First-principles data

HfNCl (R-3m) / r²SCAN and r²SCAN+rVV10 / ion-clamped dielectric constant: 4.85 / phonon contribution to the static permittivity: 5.52 / optical index n: 2.20 / birefringence magnitude: 0.335 / normal-incidence reflectance below the band gap: 0.141 / high-frequency polarizability α$_∞$: 6.81 Å³ per formula unit
ordered Mg$_{0.5}$Hg$_{0.5}$SiP$_2$ (I$\bar{4}$, no. 82) / r2SCAN / constant-volume specific heat (Cv, 298 K): 0.414 J g⁻¹ K⁻¹
C15 Laves phase BaPd$_2$ / r2SCAN / max. phonon frequency: 184 cm^-1 / average phonon wavenumber: 101 cm^-1 / first-moment Debye temperature: 194 K / width of the widest forbidden frequency range between phonon bands: 0 cm^-1 / ZPE: 18.8 meV atom⁻¹ / constant-volume specific heat (Cv, 298 K): 0.209 J g⁻¹ K⁻¹
LiScO$_2$ (lithium scandate) (I4$_1$/amd, no. 141), holes / HSE06 + SOC / thermoelectric power at 300 K and a carrier density of 1e+18 cm⁻³: 710 μV/K / thermoelectric power at 300 K and a carrier density of 1e+19 cm⁻³: 512 μV/K / thermoelectric power at 300 K and a carrier density of 1e+20 cm⁻³: 317 μV/K / thermoelectric power at 300 K and a carrier density of 1e+21 cm⁻³: 144 μV/K
CdCN2 (R-3m) / r2SCAN / √⟨u²⟩ per Cartesian component for Cd at 298 K: 0.095 Å / √⟨u²⟩ per Cartesian component for C at 298 K: 0.093 Å / √⟨u²⟩ per Cartesian component for N at 298 K: 0.106 Å
ZnCrTi(PO$_4$)$_3$ (R3c, no. 161) / r²SCAN+U and HSE06 / C$_{11}$: 261 GPa / C$_{12}$: 120 GPa / C$_{13}$: 96.3 GPa / C$_{33}$: 220 GPa / C$_{44}$: 53.2 GPa / C$_{14}$: -4.3 GPa
CuInTiS$_4$ (Imma, no. 74), holes / r²SCAN + SOC (remark: The undoped crystal's own electrons and holes change the coefficient by 10 μV/K or more up to 10¹⁹ per cm³ at 300 K, up to 10²⁰ at 600 K and up to 10²¹ at 900 K, and the second set's often at heavier doping and lower temperature too. Those values hang on the gap, and on giving electrons and holes the same relaxation time. r2SCAN can close a real gap. HSE06 gives these bands a gap of 0.58 eV) / thermoelectric power at 600 K and a carrier density of 1e+18 cm⁻³: 17 μV/K / thermoelectric power at 600 K and a carrier density of 1e+19 cm⁻³: 40 μV/K / thermoelectric power at 600 K and a carrier density of 1e+20 cm⁻³: 163 μV/K / thermoelectric power at 600 K and a carrier density of 1e+21 cm⁻³: 123 μV/K
AlWO$_4$ (Cmmm, no. 65) / r²SCAN+U / √⟨u²⟩ per Cartesian component for Al at 0 K: 0.043 Å / √⟨u²⟩ per Cartesian component for W at 0 K: 0.027 Å / √⟨u²⟩ per Cartesian component for O at 0 K: 0.051 Å